## monoclinic CuAl(11-2)/TiO2(110) [P42/mnm] junction
r2SCAN+rVV10 results
shortest distance across: 1.81 Å
interface dipole: -0.643 eV

## Fm-3m TiN(100) on Pm-3m RbAu(110)
r2SCAN+rVV10 results
shortest distance across: 2.83 Å
interface dipole: 0.267 eV

## Pm-3n Mo3Ga(110) on Pbam Pb3O4(100)
r2SCAN+rVV10 results
shortest distance across: 1.97 Å
interface dipole: -0.698 eV

## fcc Au(111)/tetragonal CuAlSe2(103) junction
r2SCAN+rVV10 results
shortest distance across: 2.47 Å
interface dipole: -0.294 eV